We ran r2SCAN meta-GGA on Zr2VPt9 [P4/mmm] and found that its net magnetization is 0.14 Bohr magnetons per atom. We ran r2SCAN meta-GGA on SrMg2MnSe4 [Cmcm] and found that its energy offset ΔE to the next same-spin valence band is 0.15 eV. When Sc2Co [I4/mmm] is calculated with r2SCAN meta-GGA, the shortest Sc–Co distance is 2.71 Å. We ran r2SCAN meta-GGA on PdAg2Zn4 [P2/m] and found that its density of states at the Fermi level is 0.30 per eV per atom. When Rh5Ir3 [Pmm2] is calculated with r2SCAN meta-GGA, the interband ε2 averaged over 800–2500 nm is 66. When GdZnIn [P63/mmc] is calculated with r2SCAN meta-GGA, the shortest Zn–In distance is 2.70 Å and the shortest Gd–Zn distance is 3.25 Å. We ran r2SCAN shifted to the HSE06 gap on BaHfN2 [P4/nmm] and found that its n⊥c (λ = 589 nm) is 2.67 and its real part of the refractive index for E ∥ c at 589 nm is 2.74. We ran r2SCAN+rVV10 on PbInNpCl6 [P-31c] and found that its density-of-states mass of conduction electrons is 19 mₑ, its effective density of states in the conduction band at 300 K is 2e+21 cm^-3, its spacing of the two lowest conduction bands in the spin channel of the CBM is 0.00 eV, its separation between Ec↑ and Ec↓ is 0.67 eV, its mh is 25 mₑ and its valence band DOS mass is 11 mₑ.